Simulation summary

Crystal & Space group & Case & measured & Functional & Remark & Result \\
\hline
rhombohedral K2ScTlBr6 (potassium scandium thallium bromide) & No. 146 & - & - & DFT-LDA & - & computed largest energy gap near the Fermi level 2.791 eV; computed highest occupied to lowest unoccupied eigenvalue gap 2.791 eV \\
La2Cs2SeSTe2 & Pm & - & - & DFT (r2SCAN) & - & mixing enthalpy with respect to R3m LaCsSeTe and R3m LaCsSTe 1.401 meV per atom \\
Sr4CaO5 & I4/m & (001) surface, 10.1 Å film & - & DFT-LDA & - & computed energy band gap 2.6 eV \\
tetragonal V2RuSi2 (vanadium ruthenium silicide) & No. 127 & - & - & SG4 & - & mean atomic volume 13 Å3/atom \\
hexagonal niobium diselenide & No. 194 & - & - & optB88-vdW & - & DOS near EF (about ±0.4 eV) 0.637 states/eV per atom \\
orthorhombic Zr3SiO & No. 63 & - & - & DFT (PBEsol) & - & DOS near EF (about ±0.2 eV) 0.384 states/eV per atom \\
TiSnS3Se & Imm2 & (110) surface, 5.0 Å film & - & PET-OMat-S (machine-learned potential) & - & surface formation energy 0.2 J m⁻² \\
tetragonal intermetallic TaCo2Al5 & No. 139 & neutral Co vacancy (V(Co)), 40-atom cell & - & MS-B86bl & - & DOS near EF (about ±0.4 eV) 0.292 states/eV per atom \\
monoclinic ordered Zr0.75Ti0.25Te2 & No. 12 & neutral interstitial F (F(i)), 24-atom cell, from the pure elements & - & vdW-DF3-opt2 & doubtful: it includes the strain energy of another functional's geometry & E_form -2.1 eV \\
monoclinic intermetallic Mo3IrPt2 (100) surface & No. 10 & 14.6 Å film & - & DFT (PBEsol) & - & computed energy band gap 0.0 eV \\
2H-SnS2 & P-3m1 & sheet, 1 layer & SnS2 (P-3m1): band gap = 2.27 eV (monolayer) & HSE06@PBE & - & computed energy band gap 2.4 eV \\
NbVO5 & Pnma & Hf substituting for V, 1 in 4 & - & DFT (PBEsol) & doubtful & total spin magnetic moment of the cell 0.480 μ_B; highest spin moment of any atom 0.058 μ_B \\
monoclinic Sc5ZrN6 (scandium zirconium nitride) & No. 12 & (010) slab, 9.5 Å film & - & DFT-LDA & - & electron work function 2.8 eV \\
Mg3PtPd2Zn3 & P-62m & neutral Zn-on-Pd antisite, 27-atom cell & - & DFT (r2SCAN) & - & mean outward relaxation of the nearest neighbours around the defect 0.002 Å; largest displacement magnitude among host-lattice atoms 0.099 Å \\
trigonal Hf8C3N3S2 & No. 164 & neutral N vacancy (V(N)) (site 2 of 2), 48-atom cell & - & DFT (PBEsol) & - & DOS near EF (about ±0.4 eV) 0.308 states/eV per atom \\
Hg2SiTe4 & I-42m & - & - & PET-MAD-S 1.6 (machine-learned potential) & - & enthalpy of formation -0.2 eV per atom \\